{"formula": "diamond cubic silicon", "sg": "Fd-3m", "case": "defect pair of substitutional Bi and an interstitial N atom, total magnetic moment 1 μB for q = +1 and 0 μB for q = 0", "xc": "HSE", "offset ΔQ of the potential energy curve minima for charge states +1 and 0 [amu^½ Å]": 4.15, "maximum displacement of any atom between the q = +1 and q = 0 geometries [angstrom]": 0.23}
{"formula": "4H-silicon carbide", "sg": "P6₃mc", "case": "defect pair of a C-on-Si antisite and an interstitial F atom, at a hexagonal (h) Si lattice site, total spin moment 0 μB in the +1 charge state and 1 μB in the 0 charge state", "xc": "HISS", "remark": "one charge is never the lowest (negative U)", "offset ΔQ of the potential energy curve minima for charge states +1 and 0 [amu^½ Å]": 1.28, "maximum displacement of any atom between the q = +1 and q = 0 geometries [angstrom]": 0.20}
{"formula": "HZO (HfZrO₄)", "sg": "Pc", "case": "O interstitial, total magnetic moment 1 μB for q = +1 and 0 μB for q = 0", "xc": "HISS", "remark": "one charge is never the lowest (negative U)", "offset ΔQ of the potential energy curve minima for charge states +1 and 0 [amu^½ Å]": 2.74, "maximum displacement of any atom between the q = +1 and q = 0 geometries [angstrom]": 0.20}
{"formula": "monoclinic HfO2", "sg": "P21/c", "case": "Ca on Hf's site next to a vacancy of O, on the O site with 3 Hf neighbours at a mean 2.08 Å, net spin 0 μB at charge +2 and 1 μB at charge +1, in a metastable form at charge +1", "xc": "HSE", "remark": "one charge is never the lowest (negative U)", "offset ΔQ of the potential energy curve minima for charge states +2 and +1 [amu^½ Å]": 3.47, "maximum displacement of any atom between the q = +2 and q = +1 geometries [angstrom]": 0.16}